Simulation summary

Task: estimate the r2SCAN meta-GGA result for Cu₂GeO₄ in I-42m.
Answer: heat of formation -1.1 eV/atom

Q: What does DFT (PBE) give for Eu₂MgPd₂ in Immm?
A: The heat of formation is -0.7 eV/atom.

Q: What does r2SCAN meta-GGA give for EuTiN₂ in Fd-3m?
A: The heat of formation is -1.5 eV/atom.

Task: estimate the DFT (PBE) result for Zr4Ge3As in Pm-3m.
Answer: heat of formation -0.9 eV/atom

Q: What does r²SCAN+U give for Na₂Ac₂V₃O₁₀ in I4mm?
A: The heat of formation is -2.8 eV/atom.

Q: What does r2SCAN meta-GGA give for Ba₄Hf₃S₁₀ in I4/mmm?
A: The heat of formation is -2.2 eV/atom.

Task: estimate the r2SCAN meta-GGA result for Rb₂SnTa₂O₇ in Fmm2.
Answer: heat of formation -2.5 eV/atom

Q: What does r2SCAN meta-GGA give for RbLiSiF₆ in P312?
A: The heat of formation is -3.4 eV/atom.